Calculated properties

[DFT-r2SCAN] monoclinic yttrium dititanate (space group P2₁, no. 4): ⟨V_Bader⟩(Y) = 12.1 Å³, ⟨V_Bader⟩(Ti) = 6.9 Å³, ⟨V_Bader⟩(O) = 12.9 Å³
[DFT-r2SCAN] tetragonal lanthanum nickel silicide (LaNi₄Si₄) (space group I4/m, no. 87): ⟨V_Bader⟩(La) = 22.9 Å³, ⟨V_Bader⟩(Ni) = 14.7 Å³, ⟨V_Bader⟩(Si) = 12.8 Å³
[DFT-r2SCAN] tetragonal intermetallic Ta₂Pt₉Zn (space group P4/mmm, no. 123): ⟨V_Bader⟩(Ta) = 11.6 Å³, ⟨V_Bader⟩(Pt) = 16.8 Å³, ⟨V_Bader⟩(Zn) = 10.5 Å³
[r²SCAN+U] triclinic KNiH₉C₂O₁₀ (space group P1̄, no. 2): ⟨V_Bader⟩(K) = 19.4 Å³, ⟨V_Bader⟩(Ni) = 8.9 Å³, ⟨V_Bader⟩(H) = 1.6 Å³, ⟨V_Bader⟩(C) = 3.4 Å³, ⟨V_Bader⟩(O) = 15.6 Å³
[DFT-r2SCAN] tetragonal intermetallic MgZnGa₆ (space group P4/mmm, no. 123): ⟨V_Bader⟩(Mg) = 6.3 Å³, ⟨V_Bader⟩(Zn) = 15.2 Å³, ⟨V_Bader⟩(Ga) = 19.6 Å³
[r²SCAN+U+rVV10] triclinic cesium mercury manganese bromide (CsHg₂MnBr₈) (space group P1̄, no. 2): ⟨V_Bader⟩(Cs) = 37.8 Å³, ⟨V_Bader⟩(Hg) = 24.2 Å³, ⟨V_Bader⟩(Mn) = 10.8 Å³, ⟨V_Bader⟩(Br) = 34.7 Å³
[DFT-r2SCAN] tetragonal intermetallic Ni₃RhPt₄ (space group I4/mmm, no. 139): ⟨V_Bader⟩(Ni) = 9.9 Å³, ⟨V_Bader⟩(Rh) = 13.8 Å³, ⟨V_Bader⟩(Pt) = 16.2 Å³
[DFT-r2SCAN] monoclinic strontium zinc osmium oxide (Sr₆ZnOs₂O₁₂) (space group C2/m, no. 12): ⟨V_Bader⟩(Sr) = 16.6 Å³, ⟨V_Bader⟩(Zn) = 8.1 Å³, ⟨V_Bader⟩(Os) = 10.3 Å³, ⟨V_Bader⟩(O) = 13.8 Å³
[DFT-r2SCAN] Zr6ZnGa2 (space group P-62m): ⟨V_Bader⟩(Zr) = 18.7 Å³, ⟨V_Bader⟩(Zn) = 22.5 Å³, ⟨V_Bader⟩(Ga) = 25.0 Å³
[r²SCAN+U] triclinic MnMoO₃(SeO₃)·H₂O (space group P1̄, no. 2): ⟨V_Bader⟩(Mn) = 10.0 Å³, ⟨V_Bader⟩(Mo) = 9.2 Å³, ⟨V_Bader⟩(H) = 1.7 Å³, ⟨V_Bader⟩(Se) = 15.5 Å³, ⟨V_Bader⟩(O) = 15.0 Å³
[DFT-r2SCAN] tetragonal intermetallic NbCuAuZn (space group P4mm, no. 99): ⟨V_Bader⟩(Nb) = 14.9 Å³, ⟨V_Bader⟩(Cu) = 13.6 Å³, ⟨V_Bader⟩(Au) = 19.6 Å³, ⟨V_Bader⟩(Zn) = 12.0 Å³
[DFT-r2SCAN] monoclinic gadolinium tantalum oxide (GdTa₄O₁₂) (space group Pm, no. 6): ⟨V_Bader⟩(Gd) = 13.7 Å³, ⟨V_Bader⟩(Ta) = 9.1 Å³, ⟨V_Bader⟩(O) = 14.8 Å³
[r²SCAN+rVV10] triclinic (H₃O)(HF)₃F (space group P1̄, no. 2): ⟨V_Bader⟩(O) = 16.2 Å³, ⟨V_Bader⟩(H) = 1.0 Å³, ⟨V_Bader⟩(F) = 16.1 Å³
[DFT-r2SCAN] hexagonal intermetallic YPt₃Ga₂ (space group P6/mmm, no. 191): ⟨V_Bader⟩(Y) = 15.9 Å³, ⟨V_Bader⟩(Pt) = 21.6 Å³, ⟨V_Bader⟩(Ga) = 12.3 Å³
[DFT-r2SCAN] CuScTeO6 (space group P42nm): ⟨V_Bader⟩(Cu) = 7.9 Å³, ⟨V_Bader⟩(Sc) = 8.2 Å³, ⟨V_Bader⟩(Te) = 8.5 Å³, ⟨V_Bader⟩(O) = 12.5 Å³
[DFT-r2SCAN] FeNi7Rh2 (space group P-1): ⟨V_Bader⟩(Fe) = 10.2 Å³, ⟨V_Bader⟩(Ni) = 10.8 Å³, ⟨V_Bader⟩(Rh) = 14.5 Å³
[DFT-r2SCAN] orthorhombic intermetallic Zr₂Be₂Zn (space group Cmmm, no. 65): ⟨V_Bader⟩(Zr) = 16.2 Å³, ⟨V_Bader⟩(Be) = 8.7 Å³, ⟨V_Bader⟩(Zn) = 21.1 Å³
[DFT-r2SCAN] tetragonal intermetallic MgAg₄Au₅ (space group P4/mmm, no. 123): ⟨V_Bader⟩(Mg) = 5.7 Å³, ⟨V_Bader⟩(Ag) = 16.1 Å³, ⟨V_Bader⟩(Au) = 21.1 Å³
[DFT-r2SCAN] trigonal La₆ScGe₂S₁₄ (space group P3, no. 143): ⟨V_Bader⟩(La) = 21.0 Å³, ⟨V_Bader⟩(Sc) = 10.1 Å³, ⟨V_Bader⟩(Ge) = 12.7 Å³, ⟨V_Bader⟩(S) = 27.9 Å³
[DFT-r2SCAN] orthorhombic intermetallic CaPd₄ (space group Imma, no. 74): ⟨V_Bader⟩(Ca) = 11.6 Å³, ⟨V_Bader⟩(Pd) = 18.3 Å³
[DFT-r2SCAN] tetragonal intermetallic Fe₂Rh₉Ir (space group P4/mmm, no. 123): ⟨V_Bader⟩(Fe) = 10.0 Å³, ⟨V_Bader⟩(Rh) = 14.2 Å³, ⟨V_Bader⟩(Ir) = 15.1 Å³
[r²SCAN+rVV10] hexagonal intermetallic Tb₆FeBi₂ (space group P6̄2m, no. 189): ⟨V_Bader⟩(Tb) = 22.8 Å³, ⟨V_Bader⟩(Fe) = 32.0 Å³, ⟨V_Bader⟩(Bi) = 41.1 Å³
[r²SCAN+rVV10] trigonal Mg₂Al₂Po₅ (space group P3̄m1, no. 164): ⟨V_Bader⟩(Mg) = 7.1 Å³, ⟨V_Bader⟩(Al) = 11.7 Å³, ⟨V_Bader⟩(Po) = 51.2 Å³
[DFT-r2SCAN] monoclinic intermetallic LaMg₁₁Zn (space group C2/m, no. 12): ⟨V_Bader⟩(La) = 29.7 Å³, ⟨V_Bader⟩(Mg) = 15.5 Å³, ⟨V_Bader⟩(Zn) = 60.9 Å³
[DFT-r2SCAN] rhombohedral intermetallic Zr₄NbNi₅Sn₅ (space group R3m, no. 160): ⟨V_Bader⟩(Zr) = 15.0 Å³, ⟨V_Bader⟩(Nb) = 16.4 Å³, ⟨V_Bader⟩(Ni) = 16.9 Å³, ⟨V_Bader⟩(Sn) = 24.1 Å³
[r²SCAN+U] monoclinic sodium lithium manganese oxide (NaLiMnO₃) (space group C2/m, no. 12): ⟨V_Bader⟩(Na) = 6.8 Å³, ⟨V_Bader⟩(Li) = 3.2 Å³, ⟨V_Bader⟩(Mn) = 6.8 Å³, ⟨V_Bader⟩(O) = 13.3 Å³
[DFT-r2SCAN] orthorhombic AgN₃O₄ (space group Pbca, no. 61): ⟨V_Bader⟩(Ag) = 19.9 Å³, ⟨V_Bader⟩(N) = 7.6 Å³, ⟨V_Bader⟩(O) = 13.9 Å³
[DFT-r2SCAN] tetragonal intermetallic MnPt₆Ga (space group P4/mmm, no. 123): ⟨V_Bader⟩(Mn) = 9.6 Å³, ⟨V_Bader⟩(Pt) = 16.6 Å³, ⟨V_Bader⟩(Ga) = 10.2 Å³
[DFT-r2SCAN] MnRuSn4 (space group I4/mcm): ⟨V_Bader⟩(Mn) = 14.0 Å³, ⟨V_Bader⟩(Ru) = 19.5 Å³, ⟨V_Bader⟩(Sn) = 22.8 Å³
[DFT-r2SCAN] monoclinic rubidium strontium ruthenium oxide (RbSrRu₂O₈) (space group C2/m, no. 12): ⟨V_Bader⟩(Rb) = 26.6 Å³, ⟨V_Bader⟩(Sr) = 17.8 Å³, ⟨V_Bader⟩(Ru) = 12.5 Å³, ⟨V_Bader⟩(O) = 18.4 Å³
[r²SCAN+rVV10] triclinic C₂₆H₃₂N₈O₆S₂ (space group P1̄, no. 2): ⟨V_Bader⟩(C) = 9.6 Å³, ⟨V_Bader⟩(H) = 5.9 Å³, ⟨V_Bader⟩(O) = 16.2 Å³, ⟨V_Bader⟩(N) = 15.7 Å³, ⟨V_Bader⟩(S) = 5.8 Å³
[DFT-r2SCAN] monoclinic intermetallic MoFePt₄ (space group C2/m, no. 12): ⟨V_Bader⟩(Mo) = 12.6 Å³, ⟨V_Bader⟩(Fe) = 9.9 Å³, ⟨V_Bader⟩(Pt) = 16.6 Å³